Computed values

- beta-NaFeO2-type ZnGeN2: WC (remark: doubtful: it includes the strain energy of another functional's geometry) heat of formation -0.28 eV/atom